Calculated properties

## hexagonal BaRbSb (P6_3/mmc, No. 194)
GAM results
computed band gap: 0.00 eV

## rhombohedral ordered Mg0.5Cd0.5S (R3m, No. 160)
N12 results
computed band gap: 2.23 eV

## HfPdAgGa (F-43m), on the lattice of HfPdCuGa
DFT (r2SCAN) results
density of states within about 0.2 eV of the Fermi level: 0.309 states/eV per atom
mean Fermi velocity: 5.850 10⁵ m/s
Drude plasma energy (mean over directions): 4.310 eV
resistivity times mean free path, ρλ (mean over directions): 16.20 10⁻¹⁶ Ω m²

## Al3SbSe2 (Immm), at 0.5 GPa
PET-OMat-S (machine-learned potential) results
remark: without LO-TO splitting
highest zone-center phonon frequency: 278 cm-1

## CuAu-type InCuS2, +3% biaxial strain in the (100) plane, other dimensions held
BEEF-vdW results
energy relative to the unstrained cell: 15.69 meV/atom
mean in-plane stress, positive in tension: 3.634 GPa

## Ta2WCN2 (Cm)
hybrid DFT (HSE06) results
computed band gap: 0.00 eV

## tetragonal CuK4RbO2S (P4/mmm, No. 123)
PBEsol+D3(BJ) results
computed smallest direct gap: 1.250 eV

## monoclinic Cu2ThK2S4 (C2/m, No. 12), at 6 GPa
HISS results
volume: 20.9 Å³/atom

## tetragonal AlBN2 (P-4m2, No. 115), +1.5% biaxial strain in the (110) plane
TM results
volume: 8.2 Å³/atom

## tetragonal BiAlSr2O6 (I4/m, No. 87)
DFT (r2SCAN) results
mean electron effective mass: 0.38 m_e

## rhombohedral ordered Mg0.25Zn0.75S0.5Se0.5 (R3m, No. 160)
DFT-PBEsol results
remark: without LO-TO splitting
highest zone-center phonon frequency: 375 cm-1

## tetragonal PdBr4 (I4_1md, No. 109)
DFT-PBEsol results
volume: 25.6 Å³/atom

## SrIr2Ge2 (I4/mmm)
DFT-PBEsol results
resistivity from phonons at 300 K (in the basal plane): 25.09 μΩ cm
resistivity from phonons at 300 K (along c): 11.46 μΩ cm
electron-phonon coupling constant λ: 0.235
electrons' mean free path at 300 K: 12.47 nm

## tetragonal AlZn2Ag4 (I4/mmm, No. 139)
DFT (r2SCAN) results
density: 8.110 g/cm³
mean distance to the nearest neighbour: 2.738 Å
lattice constant a: 5.715 Å
lattice constant c: 7.388 Å
mean distance from the Ag site to its 6 nearest neighbours: 2.738 Å

## TaPdGe2 (P4/nmm)
PET-OMat-S (machine-learned potential) results
bulk modulus: 147 GPa

## monoclinic Hf2H4Se3S (Cm, No. 8)
TASK results
mean electron effective mass: 0.60 m_e